{"compound": "cubic intermetallic LaMg3", "space_group": "#225", "system": "ion: H, by: interstitial", "method": "the learned potential PET-MAD (on structures that it relaxed and DFT didn't)", "H interstitial migration barrier (MLIP) [eV]": 0.34, "ML-potential 3D percolation barrier for interstitial H migration [eV]": 0.34}
{"compound": "scheelite-type WBaO4", "space_group": "#88", "system": "ion: H, by: interstitial", "method": "the learned potential PET-MAD (on structures that it relaxed and DFT didn't)", "H interstitial migration barrier (MLIP) [eV]": 0.22}
{"compound": "cubic intermetallic SmScMg2", "space_group": "#225", "system": "ion: H, by: interstitial", "method": "the learned potential PET-OMat (on structures that it relaxed and DFT didn't)", "H interstitial migration barrier (MLIP) [eV]": 0.19, "ML-potential 3D percolation barrier for interstitial H migration [eV]": 0.19}